First-principles data

- Si, nearest-neighbor Sn_Si–N_i pair, total spin moment of 0 μB in the +1 charge state and 1 μB in the 0 charge state: HISS (remark: such values missed their lab check) emission FWHM at 0 K for electron capture in charge state +1 0.12 eV, emission FWHM at 0 K for hole capture in charge state 0 0.12 eV
- cubic Cu in Fm-3m, cleavage fracture along a (100) sheet of He_i defects, He coverage 3.92 atoms nm⁻² or 1 per 4 primitive 1×1 cells, no net cell charge, cleavage through a 1.79 Å interlayer gap: r2SCAN+rVV10 on r2SCAN geometries (remark: not checked against measurements) change in relaxed ideal work of fracture per He atom (energy at the new surface minus that in the bulk, negative if embrittling) -4.29 eV, relative change in relaxed work of separation with respect to the pure crystal -66.1 %, relaxed work of separation W_sep (both surfaces combined) 1.38 J m-2
- CO-precovered Mo(110) (10.7 CO per nm²) with adsorbed HCO, 1.12 nm² surface supercell: r2SCAN+rVV10//rev-vdW-DF2 (remark: the same calculation in rev-vdW-DF2 missed its lab check on clean surfaces) ΔEf (vs. CH4(g), H2O(g), H2(g)) 1.03 eV, change in adsorption energy relative to the clean surface (positive = weaker binding) 0.78 eV
- monoclinic HfO2, nearest-neighbor Sr_Hf–W_Hf pair, charge +1, spin 1/2, about C1 symmetry, nucleus: Sr with 7 O at 2.33 to 2.47 Å, part of the defect, 2.37 Å from the atom with the most spin: r2SCAN on HSE06 geometries (remark: this charge is never the stable one) nuclear quadrupole coupling constant of ⁸⁷Sr -69.8 MHz, N↑ − N↓ in the atom's Voronoi cell 0.017 electrons
- monoclinic InGaZnO4 in P2/m, nearest-neighbor Zn_Ga–v_Ga pair, cation-ordered cell, M = 3 μB at charge +1, M = 2 μB at charge 0, metastable structure in charge state +1: HSE06 + one-dimensional multiphonon theory (remark: the same atoms are lower as another defect; the carrier changes its orbital on the way; from an extrapolated curve; such values missed their lab check badly, and real capture can be far faster) direct NMP hole capture cross section, 300 K, charge state 0 3.7e-15 cm², direct NMP hole capture cross section, 150 K, charge state 0 5.2e-15 cm², direct NMP hole capture cross section, 450 K, charge state 0 3e-15 cm², hole capture coefficient Cp at 300 K by direct multiphonon capture, initial charge state 0 3e-08 cm³/s, Ea of the hole-capture cross-section σp(T) around 300 K (initial charge state q = 0) -0.01 eV
- Al(CH2CHCH2)Cl(a) → AlCl(a) + CH2CHCH2(a) at the Al-terminated NiAl(100) surface: harmonic transition-state theory on RPBE//rev-vdW-DF2 (remark: the saddle has no imaginary mode on a rigid slab; the barrier may be too low, as DFT didn't follow the whole path) lg(k_fwd/s⁻¹) at 200 °C 7.2, lg(k_fwd/s⁻¹) at 300 °C 8.1, lg(k_fwd/s⁻¹) at 400 °C 8.7, log10 of the reverse rate coefficient in s⁻¹ per surface site at 300 °C, for unit coverages of the reacting species 0.1
- the gas-phase oxidative addition Rh(C2H4)(acac) + HF → RhH(C2H4)(acac)F, acac: acetylacetonate: PBE0-D3(BJ)//ωB97X-D3(BJ) (remark: the same calculation in ωB97M-V missed its lab check on activation energies) enthalpy of the singlet transition state relative to the separated reactants at 298 K 7.7 kJ/mol
- cluster of 4 Nb atoms on adsorbate-free Ge(100) in the p(2×2) buckled-dimer reconstruction, most favorable stacked or standing-up configuration: r2SCAN+rVV10 (remark: may include a change of the surface itself; an atom lies within the surface) shortest Nb-Nb bond length in the cluster 2.47 angstrom, minimum distance to surface Ge atoms 2.48 angstrom, net Bader charge of the cluster 3.16 e, Hirshfeld net spin population N↑ − N↓ of the cluster 0.0 μ_B, cluster adhesion energy referenced to the unrelaxed gas-phase cluster in its supported shape (positive means bound) 14.12 eV
- amorphous InGaO_x (In/Ga = 2/1), In atom (bonded to 6 O; 2.77 Å from the defect) at interstitial H (charge +1; as a hydroxyl; nearest metals In at 2.5 Å, In at 2.6 Å, In at 2.8 Å, Ga at 2.8 Å and In at 3.1 Å): LAK on r2SCAN geometries (remark: such values missed their lab check, which had only other elements; a learned potential made the glass) indium-115 quadrupolar coupling C_Q 37 MHz
- amorphous indium gallium zinc oxide with an atomic ratio of In:Ga:Zn = 2:1:2, Ga atom (bonded to 5 O at 1.88 to 2.02 Å), non-defective cell, melt-quench realization 6: r2SCAN (remark: such values missed their lab check; a learned potential made the glass) C_Q(⁷¹Ga) 27.5 MHz, electric-field-gradient (EFG) asymmetry η 0.30
- O_i near the SiO2/Al0.25Ga0.75N interface, both polar faces of Al0.25Ga0.75N, 0.5 Å into the amorphous SiO2 from interface 2, the N face, (000-1), of Al0.25Ga0.75N against SiO2, bonded to 2 Si at charge 0, bonded to 1 Ga + 1 Si at charge -2: HSE06 (remark: one site in one model; the defect moves or rebonds away from this site) M_tot (spin) for charge state 0 0.00 μ_B, closest-neighbor bond length of the O atom, to Si, charge state 0 1.601 angstrom, IAO-based partial atomic charge on O at total charge 0 -0.90 e
- GaAs in F-43m, interstitial O at the As core of the perfect 60° dislocation, Burgers vector 1/2⟨110⟩, line along ⟨110⟩, glide plane (111), core structure: glide set, with a 5/7 ring and a single period, one defect per 16.0 Å of line: r2SCAN shortest interatomic distance to O at the core in charge state 0 1.76 angstrom, Löwdin atomic charge of O at the dislocation core (defect charge state 0) -0.72 e, distance r from the core center, most stable site, charge state 0 2.9 angstrom, excess Voronoi cell volume in the defect-free core at its preferred segregation site (charge state 0) 6.4 %
- O-deficient, Ag-doped monoclinic HfO2 (P21/c), 6.25% of cation sites holding Ag and 4.69% of O sites empty for charge neutrality, fully relaxed Hf30Ag2O61 supercell, one special quasi-random structure: LDA (remark: not checked against measurements) orientationally averaged ε∞ 5.01
- gaseous Ni(OH)(dmamp), name: (1-dimethylamino-2-methyl-2-propoxo)(hydroxo)nickel: G0W0@ωB97X-D3(BJ)//ωB97X-D3(BJ) (remark: not checked against measurements) vertical ionization energy from occupied level 13 (counted from the HOMO, degenerate levels as one) 11.8 eV, vertical ionization energy from occupied level 14 (counted from the HOMO, degenerate levels as one) 12.0 eV, vertical ionization energy from occupied level 15 (counted from the HOMO, degenerate levels as one) 12.1 eV, vertical ionization energy from occupied level 16 (counted from the HOMO, degenerate levels as one) 12.3 eV, vertical ionization energy from occupied level 17 (counted from the HOMO, degenerate levels as one) 12.4 eV, vertical ionization energy from occupied level 18 (counted from the HOMO, degenerate levels as one) 12.5 eV
- amorphous InZnO_x (In/Zn = 1/3), O atom (bonded to 1 In and 3 Zn at 1.96 to 2.13 Å), non-defective cell, melt-quench realization 7: HSE06 on r2SCAN geometries (remark: such values missed their lab check; a learned potential made the glass) ¹⁷O quadrupolar coupling constant C_Q 3.59 MHz
- amorphous Ga-Zn oxide (Ga:Zn = 1:5), O atom (bonded to 3 Ga; 2.82 Å from the defect) at an O vacancy holding one H (charge -1; as H on metal; the missing O was bonded to 2 Ga and 1 Zn; nearest metals Ga at 1.6 Å, Zn at 2.0 Å, Ga at 2.9 Å, Zn at 3.0 Å and Zn at 3.3 Å): r2SCAN (remark: not checked against measurements; a learned potential made the glass; metals trap two of the electrons, and in HSE06 such forms are almost never as stable as charge +1; without the cell's charged background, about 0.2 eV higher per unit of positive charge; with the core hole its sign may differ) O 1s BE shift (initial state only) vs. mean O BE of the defect-free film 0.46 eV, initial-state O 1s core-level binding energy shift relative to the same atom in the defect-free structure 0.13 eV
- interstitially dissolved O in the subsurface region of Ti5Si3(0001) terminated by Si and Ti, O areal density 2.1 nm⁻², energetically preferred site between 2.15 and 4.3 Å deep: BEEF-vdW on rescaled rev-vdW-DF2 geometries (remark: the same calculation in rev-vdW-DF2 missed its lab check on pure metals) absorption energy (μ_O = E(H2O) − E(H2), gas-phase references, exothermic negative) -3.22 eV, ΔE vs. O(ads) -0.23 eV
- hydroxylated α-cristobalite SiO2(101) (4.9 OH/nm², single silanols), etch step (*CH2)SiF3 + HF(g) + NH3(g) → *CH3 + NH3(g) + SiF4(g) (HF breaking the last Si-C back bond, with NH3 as the proton's relay), 1.63 nm² supercell: rev-vdW-DF2//r2SCAN+rVV10 (remark: r2SCAN+rVV10 missed its lab check on barriers; a barrierless path may exist; a higher saddle may lie on the way; a proton is already shared or passed in the adsorbed state; the saddle covers only a later part of the step) reaction barrier measured from the adsorbed initial state 1.54 eV
- Zn(C2H5)2* + WO2Cl2* → Zn(C2H5)2Cl* + WO2Cl* on W(110): RPBE//rev-vdW-DF2 (remark: a pose with a barely broken bond is lower; the path's real top is probably higher; only an estimate, as no saddle converged) activation energy relative to the separately adsorbed reactants 2.14 eV
- gas-phase dissociative electron attachment e⁻ + ScCl2(NHtBu) → ScCl(NHtBu)⁻ (rearranged) + Cl: B2GP-PLYP-D3(BJ)//ωB97X-D3(BJ) (remark: not checked against measurements) reaction threshold energy from thermochemistry at 0 K 4.38 eV
- hexagonal La2O3 in P-3m1, Ge on La's site next to a vacancy of La, charge -1, spin 1/2, about C1 symmetry, nucleus: La with 7 O at 2.28 to 2.88 Å, 2.88 Å from the atom with the most spin: DD-PBE0 on HSE06 geometries (remark: this charge is never the stable one) N↑ − N↓ in the atom's Voronoi cell -0.004 electrons
- a-Ta24Ti36N40, from a melt-quench simulation: LDA on PBEsol geometries (remark: a learned potential made the glass) Fermi-level density of states 0.52 states/(eV atom)
- β-Ga2O3 in C2/m, Cd_Ga, 1×10²⁰ defects per cm³ on octahedral gallium sites, each of charge -1, ignoring scattering by free electrons and holes: HSE06 (partly with r2SCAN force constants) + T-matrix and Boltzmann transport (remark: the same calculation in r2SCAN missed its lab check on dopants that give free carriers) average phonon-defect scattering rate at 1.5 THz due to the mass difference only 0.19 ns⁻¹, average phonon-defect scattering rate at 2 THz due to the mass difference only 0.82 ns⁻¹, average phonon-defect scattering rate at 3 THz due to the mass difference only 7.8 ns⁻¹, average phonon-defect scattering rate at 4 THz due to the mass difference only 24 ns⁻¹, average phonon-defect scattering rate at 6 THz due to the mass difference only 13 ns⁻¹
- 4H-SiC in P63mc, nearest-neighbor Al_Si–O_C pair, most stable geometry for each charge state: DD-r2SCAN (remark: not checked against measurements) minimum principal component of the elastic dipole tensor for q = 0 (positive = expansive) 1.2 eV, intermediate eigenvalue of the elastic dipole tensor in charge state 0 (positive for lattice expansion) 2.2 eV, largest principal value of the elastic dipole tensor in charge state 0 (positive for lattice expansion) 16.2 eV